Calculations on a Ti atom (bonded to 6 N at 2.07 to 2.17 Å; bonded to the added N; in the electrode's outer plane) at interstitial N (2.1 Å into the monoclinic HfO2(010) from the electrode's outer plane) in a stack of monoclinic HfO2(010) between TiN(001) electrodes with PBEsol ΔSCF on r2SCAN geometries (remark: atoms' shifts narrowly missed their lab check; one small model of the interface; the stack has a lower, rebuilt form; includes a wider rearrangement of the stack; atoms move off their sites) yield a ΔEB(Ti 2p) relative to the same atom in the defect-free system of 0.22 eV, an initial-state contribution to the Ti 2p core-level shift relative to the same atom without the defect of 0.18 eV and a final-state component of the Ti 2p CLS vs. the same atom in the defect-free cell of 0.04 eV.